crystal; space group; system; functional; remark; highest-frequency Γ mode without LO–TO splitting [cm^-1]
CsNaOsO4; I-4; -; r²SCAN; without LO-TO splitting; 899
ZnCd2Se3; P3m1; -1% uniaxial strain parallel to [0001]; HSE; without LO-TO splitting; 233
AgBi3S6; P-1; -; GGA-PBEsol; without LO-TO splitting; 332
SnSi3; P-4m2; external pressure of 1 GPa; PET-MAD-S 1.6 (machine-learned potential); without LO-TO splitting; 468
Rb2LiTcO4; I-4; -; MACE-MPA-0 (machine-learned potential); without LO-TO splitting; 744
2H-BaNiO3; P63/mmc; -3% uniaxial strain along [0001]; HSE; without LO-TO splitting; 691
LaCr2Si2C; P4/mmm; -1% uniaxial strain along [001]; SevenNet-0 (machine-learned potential); without LO-TO splitting; 384
BaSnF6; Fm-3m; (001) biaxial strain, ε = -1.6%; GGA-PBEsol; without LO-TO splitting; 603